compound	symmetry	method	remark	polycrystalline longitudinal sound velocity [km/s]	transverse elastic wave velocity in the polycrystal [km/s]	θ_D from elastic constants [K]
orthorhombic HfScB4	Immm	DFT-PBEsol	-	8.494	5.581	851.7
Y7ScO4	C2	DFT-PBEsol	-	5.574	3.198	397.1
Ca6Mg2C	Fm-3m	PET-OMAD-S (machine-learned potential)	-	4.836	2.775	292.4
monoclinic ordered In0.75Ga0.25Te0.25Se0.25S0.5	Pm	DFT-PBEsol	doubtful: it relaxed to a cell whose proportions differ from the given one's by over 8%	3.298	1.914	216.6
cubic AuCaSrP	F-43m	PET-OMAD-S (machine-learned potential)	-	3.794	2.091	241.8
orthorhombic ordered Sr0.5Ca0.5NiAgSi2	C222	hybrid DFT (HSE06)	-	5.415	2.965	377.8
monoclinic GaInBSb3	Cc	DFT-PBEsol	-	4.263	2.462	274.8
cubic Co4AgNb	F-43m	PET-OMat-S (machine-learned potential)	-	5.290	2.741	390.6
cubic BiNa2K	Fm-3m	DFT-PBEsol	-	2.910	1.730	183.3
cubic InCoPtSc	F-43m	PET-OMat-S (machine-learned potential)	-	4.263	2.013	263.8
monoclinic Al3In4P6As	Cm	DFT-PBEsol	-	5.487	3.006	348.6
orthorhombic TiZr2N3	Immm	DFT-PBEsol	-	8.474	4.910	728.7
PdPt7Ge2	Cm	DFT-PBEsol	-	4.263	1.950	260.6
cubic AlPd2Mg	Fm-3m	PET-OMAD-S (machine-learned potential)	-	4.851	2.215	303.7
Y6Sb3AsSe2	C2	DFT-PBEsol	-	4.708	2.736	305.1
triclinic PbSn5C4Ge2	P1	DFT-PBEsol	-	4.780	2.745	335.0
cubic AuSr2P	Fm-3m	PET-OMAD-S (machine-learned potential)	-	3.655	2.101	236.6
monoclinic ordered Rb0.5Cs0.5ZnAs0.25P0.75	Cm	DFT-PBEsol	-	4.024	2.406	264.3
cubic ordered Zr0.5Hf0.5Zn2	F-43m	MACE-MPA-0 (machine-learned potential)	-	4.425	2.473	321.2
cubic Ir7Ru	Fm-3m	hybrid DFT (HSE06)	-	5.952	3.595	492.2
HfTi2N2	Immm	DFT-PBEsol	-	6.963	4.131	593.6
orthorhombic VTaZn3O8	Cmc2_1	DFT-PBEsol	-	5.301	2.583	381.9
rhombohedral ordered MgSn0.5Ge0.5O3	R3	DFT-PBEsol	-	7.255	4.072	615.6
orthorhombic BiLi4K2As	Pmm2	DFT-PBEsol	-	3.270	1.909	214.0
cubic lithium rubidium sulphate	F-43m	MACE-MPA-0 (machine-learned potential)	-	5.137	2.638	342.2
cubic CdCu4Ca	F-43m	MACE-MPA-0 (machine-learned potential)	-	4.152	2.169	286.4
cubic PbNi2Sc	Fm-3m	SevenNet-l3i5 (machine-learned potential)	-	3.823	1.822	243.4
MgIrSb	F-43m	PET-OMat-S (machine-learned potential)	-	4.344	2.254	274.7
monoclinic Pb3SnCa2Te6	C2	DFT-PBEsol	doubtful: it relaxed to a cell whose proportions differ from the given one's by over 8%	3.367	1.913	198.3
monoclinic ordered Ca2SnSe2.5S0.5	C2	DFT-PBEsol	-	4.610	2.627	295.6
orthorhombic InHf2B2	Cmmm	DFT-PBEsol	-	4.581	2.737	370.2
cubic HfMgF6	Fm-3m	SevenNet-l3i5 (machine-learned potential)	-	5.648	3.051	401.9